Computed values

Task: estimate the PBEsol result for a neutral vacancy on the S sublattice (site 3 of 4) in monoclinic Cd₄SnS₄Se [Cm, #8] (30-atom host supercell).
Answer: mean outward relaxation of the nearest neighbours around the defect 0.072 Å and maximum atomic displacement in the host lattice 0.142 Å

Task: estimate the r2SCAN result for neutral Sr on the Sn site (site 3 of 3) in hexagonal SrNb₆Sn₆ [P6/mmm, #191] (26-atom host supercell).
Answer: mean outward relaxation of the nearest neighbours around the defect 0.024 Å and maximum atomic displacement in the host lattice 0.497 Å

Task: estimate the PBEsol result for neutral I on the Li site in rhombohedral LiNi₂IO₆ [R3, #146] (40-atom host supercell) (remark: doubtful: the result may have an error that comes from the set-up or the analysis).
Answer: mean outward relaxation of the nearest neighbours around the defect 0.218 Å

Q: What does r2SCAN give for a neutral vacancy on the Pt sublattice in trigonal Ca₆RhPt [P3̄1c, #163] (32-atom host supercell)?
A: The mean outward relaxation of the nearest neighbours around the defect is 0.017 Å and the maximum atomic displacement in the host lattice is 0.066 Å.

Q: What does r2SCAN give for a neutral vacancy on the Sb sublattice in rhombohedral Y₈Sb₃PTe₄ [R3̄m, #166] (32-atom host supercell)?
A: The mean outward relaxation of the nearest neighbours around the defect is -0.060 Å and the maximum atomic displacement in the host lattice is 0.090 Å.

Q: What does r2SCAN give for a neutral vacancy on the Ca sublattice (next to 2 Ba, 4 Ca and 6 Sr) in monoclinic Ba₂Sr₃Ca₄ [C2/m, #12] (36-atom host supercell)?
A: The mean outward relaxation of the nearest neighbours around the defect is 0.009 Å and the maximum atomic displacement in the host lattice is 0.219 Å.

Q: What does r2SCAN give for a neutral vacancy on the Pt sublattice (9-fold site) in orthorhombic Pt₃Sn₂ [Cmcm, #63] (30-atom host supercell)?
A: The mean outward relaxation of the nearest neighbours around the defect is -0.053 Å and the maximum atomic displacement in the host lattice is 0.122 Å.

Q: What does r2SCAN give for neutral Ir on the Mo site (site 2 of 3) in orthorhombic V₆Mo₅Ir [Immm, #71] (24-atom host supercell)?
A: The mean outward relaxation of the nearest neighbours around the defect is 0.013 Å and the maximum atomic displacement in the host lattice is 0.027 Å.

Q: What does r2SCAN give for neutral Mg on the Ge site in tetragonal BaMg₄GeSi₂ [P4/mmm, #123] (32-atom host supercell)?
A: The mean outward relaxation of the nearest neighbours around the defect is 0.060 Å and the maximum atomic displacement in the host lattice is 0.082 Å.

Q: What does r2SCAN give for a neutral vacancy on the Nb sublattice (site 1 of 4) in triclinic Nb₂AsP [P1, #1] (24-atom host supercell)?
A: The mean outward relaxation of the nearest neighbours around the defect is -0.015 Å and the maximum atomic displacement in the host lattice is 0.064 Å.

Q: What does r2SCAN give for a neutral Al vacancy (next to 2 P and 2 Sb) in Al5PSb4 [Imm2] (70-atom cell)?
A: The mean outward relaxation of the nearest neighbours around the defect is -0.122 Å and the maximum atomic displacement in the host lattice is 0.475 Å.

Task: estimate the r2SCAN result for a neutral In vacancy in Ag9In2Bi [P4/mmm] (24-atom cell).
Answer: mean outward relaxation of the nearest neighbours around the defect -0.044 Å and maximum atomic displacement in the host lattice 0.078 Å

Q: What does r2SCAN give for neutral Ni on the Pt site in tetragonal MgPt₂Ni [P4/mmm, #123] (32-atom host supercell)?
A: The mean outward relaxation of the nearest neighbours around the defect is -0.035 Å and the maximum atomic displacement in the host lattice is 0.056 Å.

Task: estimate the r2SCAN result for a neutral vacancy on the Cl sublattice in trigonal Cs₂ThCl₆ [P3̄m1, #164] (27-atom host supercell).
Answer: mean outward relaxation of the nearest neighbours around the defect 0.080 Å and maximum atomic displacement in the host lattice 0.236 Å

Q: What does PBEsol give for a neutral Ni-on-Pd antisite (next to 6 Ni and 6 Pd) in Pd3Ni2 [C2/c] (30-atom cell)?
A: The mean outward relaxation of the nearest neighbours around the defect is -0.044 Å and the maximum atomic displacement in the host lattice is 0.066 Å.

Q: What does r2SCAN give for a neutral V-on-Nb antisite in Nb2VW [P4/mmm] (32-atom cell) (remark: not the ground state; doubtful)?
A: The mean outward relaxation of the nearest neighbours around the defect is -0.044 Å and the maximum atomic displacement in the host lattice is 0.048 Å.